Calculated properties

DD-PBE0 on HSE06 geometries run on monoclinic ZrO2 [#14], H interstitial neighboring the H interstitial (H_{i}–H_{i}), charge -1, spin 1/2, about C1 symmetry, nucleus: Zr with 7 O at 2.05 to 2.28 Å, 5.72 Å from the atom with the most spin (remark: hardly checked against measurements for such a metal; this charge is never the stable one; much of the isotropic part may be the PAW potential's error; the isotropic part is numerically unsure by about 3 MHz; the orbital term is left out, and may be large; the isotropic part lacks core polarization) finished: isotropic hyperfine parameter a for zirconium-91 = -6.50 MHz